Computed values

formula & symmetry & case & expt. & method & result \\
\hline
rhombohedral La$_6$Ba$_8$H$_{32}$Se & R$\bar{3}$ & K substitutional on Ba (K$_\text{Ba}$) & - & r2SCAN+rVV10, against HSE06's band edges & donor energy level below the bottom of the conduction band 1.50 eV; acceptor CTL w.r.t. VBM 1.90 eV; trap depth of the deepest defect level, relative to the nearest band edge 1.50 eV \\
super-Cmcm InSb(1 0 0) surface & - & - & InSb (zinc blende, F-43m): work function = 4.77 eV & RPBE & WF 4.2 eV \\